DFT results

LDA predicts that C12H14N4O2 (P21/c) (at 6 GPa) has a calculated Eg^dir of 3.067 eV.